First-principles data

* hexagonal Lu$_2$ZrN$_2$S$_2$ (P$\bar{6}$m2): SevenNet-l3i5 (machine-learned potential) (remark: without LO-TO splitting) ω$_{max}$(Γ) 664 cm-1
* trigonal GeBi$_4$Te$_7$ (P$\bar{3}$m1): GFN1-xTB (tight binding) (remark: without LO-TO splitting) ω$_{max}$(Γ) 194 cm-1
* tetragonal La$_2$NiSiO$_6$ (P4/mmm): PET-OMat-S (machine-learned potential) (remark: without LO-TO splitting) ω$_{max}$(Γ) 856 cm-1
* rhombohedral LaCu$_2$Si (R$\bar{3}$m): PET-OMat-S (machine-learned potential) (remark: without LO-TO splitting) ω$_{max}$(Γ) 308 cm-1